{"formula": "bare Co(0001) versus amorphous SiO2 with 4.1 OH per nm²", "case": "initial uptake of HfCl4 with no inhibitor, precursor at 10 Pa", "xc": "transition-state theory on optB88-vdW//r2SCAN+rVV10 (no better than guessing on published processes)", "remark": "r2SCAN+rVV10 missed its lab check on sticking probabilities; first steps on ideal surfaces, not a film's selectivity; one patch of a glass that a learned potential made; the slab has a lower form; this approach missed its lab check on selectivity; uptake on Co(0001) may be too high", "log10 of the uptake rate on Co(0001) over that on SiO2 (150 °C)": 0.0, "log10 of the uptake rate on Co(0001) over that on SiO2 (250 °C)": 0.0}